Nb3VCo2Ni2Sn4 (Cmm2, #35) was studied in r2SCAN, where its E_f equals -0.23 eV per atom. Within r2SCAN, LiPd4 (I4/m) is found to have an E_f of -0.19 eV per atom. the zinc gallium titanium nitride ZnGa5TiN7 (Cm, #8) was studied in r2SCAN, where its E_f equals -0.73 eV per atom. Within r2SCAN, TaSiSb (P4/nmm, #129) is found to have an E_f of -0.32 eV per atom. the magnesium tin telluride MgSnTe2 (P-3m1, #164) was studied in r2SCAN+rVV10, where its E_f equals -0.59 eV per atom. Within r2SCAN, the zirconium rhenium nitride Zr2Re7N14 (Ama2, #40) is found to have an E_f of -0.50 eV per atom. SrYZr8C3N7 (P2/m, #10) was studied in PBEsol, where its E_f equals -1.54 eV per atom. Within r2SCAN, CuGaAl2As2S2 (P-4m2, #115) is found to have an E_f of -0.72 eV per atom. Within HSE06, the tantalum molybdenum oxide TaMoO4 (P2/c, #13) is found to have an E_f of -2.43 eV per atom. Zr3B2N2 (R-3m, #166) was studied in r2SCAN, where its E_f equals -1.55 eV per atom. Within HSE06, SrCa2ONF (Pnma, #62) is found to have an E_f of -2.23 eV per atom. ZnAl6As4S4 (I-4m2, #119) was studied in r2SCAN+rVV10, where its E_f equals -0.85 eV per atom. the lanthanum silver indium oxide La16AgIn15O48 (P-1, #2) was studied in r2SCANh, where its E_f equals -2.75 eV per atom. Within r2SCANh, PbBi3Ge5O14(AsO4) (P1, #1) is found to have an E_f of -1.59 eV per atom. the titanium copper oxide Ti2Cu2O (P-3m1, #164) was studied in r2SCAN, where its E_f equals -0.98 eV per atom. the gallium titanium oxide Ga2TiO5 (Pnma, #62) was studied in r2SCAN, where its E_f equals -2.50 eV per atom.